Calculated properties

Compound, Symmetry, Theory, Remark, Intrinsic Saa(300 K) [μV K⁻¹], Intrinsic Saa(600 K) [μV K⁻¹], Intrinsic Saa(900 K) [μV K⁻¹], Undoped c-axis Seebeck coefficient at room temperature [μV K⁻¹], Undoped c-axis Seebeck coefficient at 600 K [μV K⁻¹], Undoped c-axis Seebeck coefficient at 900 K [μV K⁻¹]
CuGeAsS, R3m, r²SCAN + spin-orbit coupling, "The undoped crystal's own electrons and holes change the coefficient by 10 μV/K or more up to 10²⁰ per cm³ at 300 K, up to 10²⁰ at 600 K and up to 10²¹ at 900 K, and the second set's often at heavier doping and lower temperature too. Those values, of which some even have their sign reversed, hang on the overlap, and on giving electrons and holes the same relaxation time. r2SCAN can close a real gap. HSE06 gives these bands a gap of 0.40 eV", -56, -64, -70, -110, -117, -120